Q: What does RPBE//r2SCAN+rVV10 give for the reaction Cr(HCOO)* + HCOOH(g) → Cr(HCOO)2* + H* (on O) at a top Cr atom (originally bonded to 5 O) on clean Cr2O3(01-12) slab (in-plane supercell area: 1.32 nm2) (remark: not checked against measurements; a state may be metastable)?
A: The reaction energy of the ligand's uptake is -0.75 eV.

Q: What does LC-ωPBE-D3(BJ)/SMD//B3LYP-D4 with no outer waters and a literature proton hydration energy give for [Cd(C2H8N2)(H2O)4]²⁺ = [Cd(C2H8N2)(OH)(H2O)2]⁺ + H2O + H⁺ (aqueous) (ligand, in any protonation state: ethylenediamine) (remark: the same calculation in ωB97M-V/SMD missed its lab check; the method's mean absolute error on like measurements is 4.1 log units)?
A: The pKa at 25 °C is 11.5.

Task: estimate the transition-state theory on r2SCAN+rVV10 result for an individual Re atom on the (111) surface of Au (remark: this method missed its lab check on barriers; only a scale, as the barrier is under 3 kT).
Answer: rate per path of hopping in the easiest direction (250 °C) 1.3e+11 s⁻¹ and rate per path of hopping in the easiest direction (400 °C) 2.3e+11 s⁻¹

Task: estimate the r2SCAN ΔSCF on r2SCAN+rVV10 geometries result for a C atom (in C9H17N2O3Zr; bonded to 3 H and N; one of 4 alike) of the adsorbed product of the step O-Zr(C5H5)(NMe2)2* + O3 → O-Zr(NMe2)2(C5H5O3)* (earlier: ZrCp(NMe2)3 binds at O-H and loses NMe2 as HNMe2) on OH-terminated α-cristobalite SiO2(101) bearing 4.9 single Si–OH groups per square nanometer (adsorbed at a surface density of 0.61 × 10¹⁴ per cm²) (remark: its lab check passed, but had no case like this; the product may have lower forms).
Answer: core-level C 1s binding energy (from the vacuum level of the adsorbate-free surface, calibrated to one measured line) 290.83 eV

Task: estimate the RPBE result for an individual P atom on the (100) surface of Pt (remark: not checked against measurements).
Answer: adsorption energy from the free atom (negative if bound) -5.988 eV

Task: estimate the RPBE on rescaled r2SCAN geometries result for cleavage through a sheet of Ga on Ir sites in the (111) plane of Ir (space group Fm-3m) (3.91 Ga per nm² or 1 per 4 primitive cells of the plane, neutral cell, cut between atomic planes 2.22 Å apart) (remark: the same calculation in r2SCAN missed its lab check).
Answer: change in the relaxed work of separation per Ga atom (its segregation energy from the crystal to the new surface, negative if it embrittles) -0.55 eV and relative change in the relaxed work of separation (from the pure crystal's) -8.2 %

Task: estimate the r2SCAN+rVV10 result for reconstructed amorphous Si3N4 containing F and NH, after uptake of 5.2 HF per nm² (in-plane supercell area: 1.16 nm2) (remark: a rebuilt layer, which a real surface needn't reach; from a provisional projection; one patch of a glass that a learned potential made).
Answer: mean ICOHP of the intact back bonds to Si before the modification (surface N bonded to 1 H of the added atoms) -7.86 eV and mean ICOHP of the intact back bonds to Si after the modification (surface N bonded to 1 H of the added atoms) -8.31 eV

Task: estimate the PBEsol ΔSCF on r2SCAN+rVV10 geometries result for a surface Si atom (bonded to O and 3 N, and to O of the adsorbate; 1.9 Å below the adsorbate-free surface's top heavy atom) beside intact adsorbed acetone on amorphous Si2N2O terminated with 1.7 NH2, 3.4 OH and 3.4 NH per nm² (adsorbed at a surface density of 0.85 × 10¹⁴ per cm²) (remark: its lab check passed, but had no case like this; one small patch, and a learned potential made the glass; the surface is metastable, as it has a lower form).
Answer: core-level Si 2p3/2 binding energy (from the vacuum level of the adsorbate-free surface, calibrated to one measured line) 107.10 eV and core-level Si 2p3/2 binding-energy shift (relative to the substrate's own line) 0.64 eV

Q: What does HSE06 on r2SCAN geometries give for an O atom (bonded to 3 Ga; 3.16 Å from the defect) at interstitial H (charge -1; as H on metal; nearest metals Ga at 1.7 Å, Ga at 1.9 Å, Ga at 2.8 Å, Ga at 3.2 Å and Ga at 3.3 Å) in amorphous Ga2O3 (remark: such values missed their lab check; a learned potential made the glass; usually not the lowest form at this charge)?
A: The quadrupole coupling C_Q of ¹⁷O is 6.75 MHz.

Task: estimate the GGA-PBEsol result for the band of the Si-N stretch of N bonded to two C and Si (mixed with the N-C stretch of CH3 bonded to N; N-C stretch of CH2 bonded to C and N; one mode per cell) at the reacting site after the step Si-H* + Hf(NEtMe)4 → Si-NEtMe* + HfH(NEtMe)3 on Si(100)-(2×1), with one H on each dimer atom (1.2 nm² cell) (remark: the product may have lower forms).
Answer: mean length of the stretching bonds 1.737 Å

Q: What does r2SCAN on HSE06 geometries give for Li on Zn's site next to S on O's site in wurtzite ZnO (space group P63mc) (charge 0, spin 1/2, about Cs symmetry, nucleus: Zn with 3 O at 1.94 to 1.95 Å and 1 S at 2.28 Å, 2.28 Å from the atom with the most spin, mean of 2 alike) (remark: this charge is never the stable one)?
A: The quadrupole coupling eQVzz/h of ⁶⁷Zn is 13.8 MHz and the net spin on the atom (in its Voronoi cell) is 0.013 electrons.

Q: What does B3LYP-D4/C-PCM with 12 explicit outer waters give for [Ag(C2H4NO2)2]⁻ dissolved in water (linear, singlet, ligand bound by 2 amine N; ligand, in any protonation state: glycinate)?
A: The mean bond length from Ag to the ligand's amine N is 2.156 Å, the number of hydrogen bonds donated to the outer waters is 2 and the number of hydrogen bonds accepted from the outer waters is 10.

Q: What does RPBE//r2SCAN+rVV10 give for the ligand transfer F* + AlCl(CH3)2 → CH3* + AlFCl(CH3), which hands CH3 to the added Zn atom (originally bonded to 5 F) on ZnF2(110) plus one ZnF2 unit (in-plane supercell area: 1.65 nm2) (remark: not checked against measurements)?
A: The energy of the most strongly bound state found (relative to the separated reactants) is -2.58 eV.

Q: What does rev-vdW-DF2 on r2SCAN+rVV10 geometries give for one Sc atom on free-standing monolayer 1T-PtSe2 with two Se vacancies, one in each face and as close as they can be (remark: the same calculation in r2SCAN+rVV10 missed its lab check; a lower state that displaces an atom of the sheet isn't counted)?
A: The binding energy (at its deepest site, against the free atom, positive if bound) is 6.39 eV and the energy relative to an adatom on the pristine sheet (at its deepest site) is -2.16 eV.

Task: estimate the r²SCAN result for cubic (B1) Al0.75Sc0.25N with 8.33% cation-site Si and 8.33% anion-site C substitution (fully relaxed Al32Sc12Si4C4N44 supercell, one special quasi-random structure) (remark: not checked against measurements).
Answer: lattice constant a 4.193 Å

Task: estimate the r²SCAN result for an O atom (of a hydroxyl; neighbours Ga at 1.91 Å (which has 5 O), In at 2.22 Å (5 O), Ga at 2.30 Å (5 O); H at 1.022 Å; 1.02 Å from the defect) at interstitial H (charge +1; as a hydroxyl; nearest metals Ga at 2.3 Å, In at 2.5 Å, In at 2.5 Å, Ga at 2.6 Å and Ga at 2.8 Å) in amorphous phase of In-Ga-Zn-O with 1:4:1 cation stoichiometry (remark: not checked against measurements; a learned potential made the glass; without the cell's charged background, about 0.2 eV higher per unit of positive charge; with the core hole its sign may differ).
Answer: initial-state O 1s binding-energy shift (relative to its element's mean in the defect-free film) 0.93 eV and initial-state O 1s binding-energy shift (relative to the same atom without the defect) 1.28 eV

Task: estimate the HSE06-D3//r2SCAN+rVV10 result for hexafluoroacetylacetone (enol) adsorbed on GaN(0001), with OH on three in four of the top Ga atoms and H2O on the rest (molecular adsorption, coverage 0.95 nm⁻²) (remark: not checked against measurements; the slab has an unscreened polarization field; the surface is metastable, as it has a lower form; at best metastable, as a reacted form is lower in r2SCAN+rVV10).
Answer: adsorption energy (negative if bound) -0.66 eV

Task: estimate the harmonic transition-state theory on optB88-vdW//rev-vdW-DF2 result for the reaction Ru(acac)3* → Ru(acac)2* + acac* on Ru(0001) precovered with 5.7 NH per nm² (1.59 nm² cell, acac: acetylacetonate) (remark: the same calculation in rev-vdW-DF2 missed its lab check on clean surfaces' barriers; the barrier may be far too high, as the path may not begin at the reactant's lowest pose; DFT didn't follow the whole path; may be too fast, as any rise to the separated fragments isn't counted).
Answer: log10 of the forward rate constant in s⁻¹ (200 °C) 4.5, log10 of the forward rate constant in s⁻¹ (300 °C) 5.8 and log10 of the forward rate constant in s⁻¹ (400 °C) 6.7

Q: What does r2SCAN ΔSCF on r2SCAN+rVV10 geometries give for a surface Hf atom (bonded to 4 F and 4 O; 2.2 Å below the adsorbate-free surface's top heavy atom; one of 2 alike) beside intact adsorbed benzotriazole on fluorinated (-111) facet of m-HfO2 (θ_F = 18.3 nm⁻²) (adsorbed at a surface density of 0.76 × 10¹⁴ per cm²) (remark: its lab check passed, but had no case like this; the surface is metastable, as it has a lower form; a bond of the surface opens; less sure for a transition metal in a compound)?
A: The core-level Hf 4f7/2 binding-energy shift (relative to the substrate's own line) is 0.89 eV, the initial-state part of the Hf 4f7/2 shift (relative to the substrate's own line) is 0.56 eV and the final-state (screening) part of the Hf 4f7/2 shift (relative to the substrate's own line) is 0.33 eV.

Q: What does PBEsol on HSE06 geometries give for Sc_Zr in baddeleyite (zirconia) (charge 0, spin 1/2, about C1 symmetry, nucleus: Sc with 7 O at 2.06 to 2.35 Å, part of the defect, 2.2 Å from the atom with the most spin) (remark: not checked against measurements; a lower, rearranged state exists)?
A: The quadrupole coupling eQVzz/h of ⁴⁵Sc is -10.9 MHz.

Q: What does HISS give for Fe_Si in 4H-silicon carbide (space group P6_3mc) (hexagonal Si site, spin moment 4 μB in charge state 0 and 5 μB in charge state -1) (remark: from an extrapolated curve; such barriers missed their lab check, and real ones can be far lower)?
A: The classical capture barrier from the configuration-coordinate curves (hole capture at charge -1) is 0.42 eV.

Q: What does r²SCAN give for an O vacancy near the interface of m-HfO2(001) on a-SiO2 (2.5 Å from interface 1 in m-HfO2) (remark: one site in one model; one charge is only metastable; the same calculation in HSE06 missed its lab check)?
A: The transition level above valence band of monoclinic HfO2 (-1/-2) is 4.69 eV.

Q: What does DD-RSH-CAM give for Ag_Al in Al7BN8 (space group Cm) (ordered compound, not a random alloy, Wyckoff site 4b, 4 × N at d_avg = 1.90 Å) (remark: a charge may not be stable; the carriers may be the host's own)?
A: The lowest stable charge is -4 e.

Task: estimate the rev-vdW-DF2 result for an ordered monolayer of the carboxylic acid C7HF5O2 (R-COOH → RCOO* + H*, R = pentafluorophenyl, H* on a surface anion) on bare monoclinic WO3(001) (3.69 molecules per nm², 2 per cell) (remark: protons moved, so the layer isn't quite the equation's product).
Answer: mean number of bonds to the surface 1 per molecule and mean bond length from the molecule's O to the surface's W 2.31 Å